Task: estimate the PBEsol result for ZnNi12Cr3 in P4/mmm.
Answer: ρ 9.00 g/cc, energy relative to competing phases 23 meV per atom and electronic density of states at the Fermi level N(E_F) 1.11 per eV per atom

Task: estimate the r2SCAN result for BaSeF in Cmce.
Answer: ρ 5.08 g/cc, energy relative to competing phases 17 meV per atom and E_coh 4.71 eV/atom

Task: estimate the r2SCAN result for BeLi2Cl4 in Pnma.
Answer: ρ 2.07 g/cc, energy relative to competing phases -11 meV per atom and E_coh 3.64 eV/atom

Q: What does r2SCAN give for Au2Ba3 in R-3?
A: The ρ is 7.02 g/cc and the E_coh is 3.25 eV/atom.

Task: estimate the r2SCAN+rVV10 result for CaMgNi3B in P6/mmm.
Answer: ρ 5.10 g/cc, energy relative to competing phases -6 meV per atom, E_coh 4.48 eV/atom and electronic density of states at the Fermi level N(E_F) 0.40 per eV per atom

Task: estimate the r2SCAN result for AlCo3Fe2 in P-3m1.
Answer: ρ 7.66 g/cc, energy relative to competing phases -1 meV per atom, E_coh 4.86 eV/atom and electronic density of states at the Fermi level N(E_F) 0.15 per eV per atom

Task: estimate the r2SCAN result for Mo2ScO6 in P4_2/mnm (nonmagnetic calculation).
Answer: ρ 5.45 g/cc, E_coh 6.10 eV/atom and electronic density of states at the Fermi level N(E_F) 0.286 per eV per atom

Task: estimate the rev-vdW-DF2 result for MoS7F48 in Im-3m.
Answer: ρ 2.43 g/cc and energy relative to competing phases 10 meV per atom